{"formula": "ScAl", "sg": "No. 55", "xc": "r2SCAN meta-GGA", "electric field gradient (EFG) V_zz at scandium nuclei [×10²¹ V/m²]": 0.25, "EFG asymmetry parameter η at the Sc site": 0.89, "magnitude of the Sc quadrupole coupling constant [MHz]": 1.35, "highest-frequency Sc NQR line [MHz]": 0.265, "electric field gradient (EFG) V_zz at aluminum nuclei [×10²¹ V/m²]": 1.16, "EFG asymmetry parameter η at the Al site": 0.52}
{"formula": "Ag₃FeBr₆", "sg": "No. 4", "xc": "r2SCAN+U+rVV10", "⟨q_Bader⟩(Ag) [e]": 0.51, "⟨q_Bader⟩(Fe) [e]": 1.39, "⟨q_Bader⟩(Br) [e]": -0.49}
{"formula": "Ca2Ir3GaGe4", "sg": "P-4m2", "xc": "r2SCAN meta-GGA", "number of electrons in occupied 4s states per Ge atom": 1.4, "barycentre of the filled part of the Ge 4s band referenced to the Fermi energy [eV]": -9.40, "number of electrons in occupied 4p states per Ge atom": 2.9, "barycentre of the filled part of the Ge 4p band referenced to the Fermi energy [eV]": -3.96}
{"formula": "WCo₃", "sg": "No. 139", "xc": "r2SCAN meta-GGA", "electric field gradient (EFG) V_zz at tungsten nuclei [×10²¹ V/m²]": 0.21, "EFG asymmetry parameter η at the W site": 0.00}
{"formula": "Tl₂TiI₄Br₂", "sg": "No. 12", "xc": "r2SCAN+rVV10 shifted to the HSE06 gap", "long-wavelength limit of the optical refractive index n_∞": 2.55, "high-frequency dielectric constant": 6.48, "RI at 589 nm": 3.30, "zero-frequency electronic birefringence Δn(0)": 0.085, "birefringence (λ = 589 nm)": 0.328, "direct-transition absorption onset at α = 1 × 10⁴ cm⁻¹ [eV]": 1.98}
{"formula": "TlBa₂Cu₂CmO₇", "sg": "No. 25", "xc": "r2SCAN meta-GGA", "energy above the hull (EAH) [meV atom⁻¹]": 0.0, "cohesion energy [eV/atom]": 4.90, "theoretical density [g/cm³]": 8.39, "total magnetic moment [μB per formula unit]": 0.00, "spin-orbit-corrected formation energy per atom [eV/atom]": -1.998}
{"formula": "ScZrCd6", "sg": "P-6m2", "xc": "r2SCAN meta-GGA", "real permittivity ε′ at 633 nm": -2.9, "ε_2 at 633 nm": 15}
{"formula": "InUBr₅", "sg": "No. 15", "xc": "r2SCAN+U shifted to the HSE06 gap", "long-wavelength limit of the optical refractive index n_∞": 1.94, "high-frequency dielectric constant": 3.76, "RI at 589 nm": 2.03, "zero-frequency electronic birefringence Δn(0)": 0.120, "birefringence (λ = 589 nm)": 0.157, "direct-transition absorption onset at α = 1 × 10⁴ cm⁻¹ [eV]": 2.72}
{"formula": "HfNbSb", "sg": "No. 139", "xc": "r2SCAN meta-GGA", "modulus of elasticity in shear [GPa]": 37.5, "Young's modulus of elasticity [GPa]": 103, "Poisson ratio (ν)": 0.37, "theoretical density [g/cm³]": 10.4, "bulk modulus [GPa]": 132, "universal anisotropy": 6.8}
{"formula": "Tl₂PmDyS₄", "sg": "No. 10", "xc": "r2SCAN+rVV10", "m_h* (⊥ ab plane) [m0]": 0.21, "hole effective mass along b [m0]": 0.55, "m_h* along a [m0]": 0.55}
{"formula": "La₂AgGaSe₅", "sg": "No. 36", "xc": "r2SCAN+rVV10", "modulus of elasticity in shear [GPa]": 27.3, "Young's modulus of elasticity [GPa]": 71.3, "Poisson ratio (ν)": 0.31, "theoretical density [g/cm³]": 6.34, "bulk modulus [GPa]": 59.9, "universal anisotropy": 0.37}
{"formula": "Ti₂In₂C", "sg": "No. 166", "xc": "r2SCAN meta-GGA", "mean imaginary part of the interband dielectric function from 800 to 2500 nm": 25}
{"formula": "serrabrancaite (MnPO₄·H₂O)", "xc": "r2SCAN+U", "electron effective mass m_e* along the b direction [m0]": 12, "effective mass of electrons at an angle of 3° to the crystallographic c axis [m0]": 15}
{"formula": "NdCoSi₂", "sg": "No. 63", "xc": "r2SCAN meta-GGA", "formation energy [eV/atom]": -0.71}
{"formula": "Rb₂MnSeS₂", "sg": "No. 12", "xc": "r2SCAN+rVV10 shifted to the HSE06 gap", "b-axis refractive index at 589 nm": 1.96, "index of refraction at 589 nm along a principal axis tilted 7° from a": 2.69, "refractive index n for 589 nm light polarised almost normal to the a–b plane": 4.06}
{"formula": "ScCr₂Ga₄", "sg": "No. 139", "xc": "r2SCAN meta-GGA", "worst-axis ρ_0λ [×10⁻¹⁶ Ω m²]": 27.8}
{"formula": "Rb₃BAs₂", "sg": "No. 15", "xc": "r2SCAN+rVV10", "m* of holes at 10° from the a-axis [m0]": 1.7, "valence-band hole effective mass at an angle of 10° to the reciprocal axis c* [m0]": 2.1, "hole effective mass along b [m0]": 3.0}
{"formula": "Cs₂Sr₂NpO₆", "sg": "No. 12", "xc": "r2SCAN+U", "energy above the hull (EAH) [meV atom⁻¹]": 22, "theoretical density [g/cm³]": 5.46}
{"formula": "CaInF₅", "sg": "No. 15", "xc": "r2SCAN meta-GGA", "electron effective mass [m0]": 0.66}
{"formula": "Eu2CdTl", "sg": "Fm-3m", "xc": "r2SCAN meta-GGA", "D(E_F) with spin-orbit interaction [per eV per atom]": 0.82}
{"formula": "Ti₅GaAl₄", "sg": "No. 123", "xc": "r2SCAN meta-GGA", "stiffness coefficient c11 [GPa]": 220, "stiffness coefficient c12 [GPa]": 61.3, "stiffness coefficient c13 [GPa]": 88.0, "stiffness coefficient c33 [GPa]": 190, "stiffness coefficient c44 [GPa]": 123, "stiffness coefficient c66 [GPa]": 50.8}
{"formula": "Sc₄AgAuGa₂", "sg": "No. 166", "xc": "r2SCAN meta-GGA", "⟨q_Bader⟩(Sc) [e]": 1.53, "⟨q_Bader⟩(Ag) [e]": -1.31, "⟨q_Bader⟩(Au) [e]": -1.93, "⟨q_Bader⟩(Ga) [e]": -1.44}
{"formula": "Pd₇Ge₂Te", "sg": "No. 139", "xc": "r2SCAN meta-GGA", "⟨q_Bader⟩(Pd) [e]": -0.18, "⟨q_Bader⟩(Ge) [e]": 0.53, "⟨q_Bader⟩(Te) [e]": 0.18}
{"formula": "Mg₄In₇Bi", "sg": "No. 12", "xc": "r2SCAN meta-GGA", "first-neighbor distance r(Mg–In) [Å]": 3.07, "distance between nearest indium atoms [Å]": 3.11, "first-neighbor distance r(In–Bi) [Å]": 3.15}
{"formula": "NaSrAs", "sg": "No. 189", "xc": "r2SCAN+rVV10", "bulk modulus B [GPa]": 39}
{"formula": "Gd2Co7-type Th₂Fe₇", "xc": "r2SCAN meta-GGA", "magnetization M [μB per atom]": 1.73, "expt.": "Th2Fe7 (Ce2Ni7 type, P63/mmc): saturation moment per atom 1.07 μB (0 K)"}
{"formula": "La3ZnO6", "sg": "Cmc21", "xc": "HSE06 hybrid DFT", "maximum absolute site-projected moment within O spheres [μB]": 0.58}
{"formula": "ScTi₂Al₅", "sg": "No. 139", "xc": "r2SCAN meta-GGA", "⟨V_Bader⟩(Sc) [Å3]": 11.5, "⟨V_Bader⟩(Ti) [Å3]": 12.9, "⟨V_Bader⟩(Al) [Å3]": 19.1}
{"formula": "MnPa₂MoO₈", "sg": "No. 119", "xc": "r2SCAN+U", "energy above the hull (EAH) [meV atom⁻¹]": 54, "theoretical density [g/cm³]": 8.65, "spin-orbit-corrected formation energy per atom [eV/atom]": -3.150}
{"formula": "CsLiCeCl₅", "sg": "No. 15", "xc": "r2SCAN+U", "number of electrons in occupied 5p states per Cs atom": 6.0, "VBM-referenced center of mass of the occupied Cs 5p partial DOS [eV]": -7.58, "number of electrons in occupied 5d states per Ce atom": 1.5, "number of electrons in occupied 4f states per Ce atom": 1.2, "VBM-referenced center of mass of the occupied Ce 4f partial DOS [eV]": -0.18, "number of electrons in occupied 3p states per Cl atom": 5.6}
{"formula": "TlS2AtO8", "sg": "C2/m", "xc": "r2SCAN with spin–orbit coupling", "energy separation of the spin-split valence bands [meV]": 0.00, "k-linear spin-splitting coefficient of the valence band [eV Å]": 0.00, "spin-orbit-induced spin splitting in the conduction band [meV]": 0.00, "CB spin-splitting coefficient α [eV Å]": 0.00}
{"formula": "TcO3Cl", "sg": "P21/c", "xc": "r2SCAN+rVV10 shifted to the HSE06 gap", "index of refraction at 589 nm along a principal axis tilted 14° from a": 2.15, "b-axis refractive index at 589 nm": 2.18, "refractive index at 589 nm at 48° to the c axis": 2.19}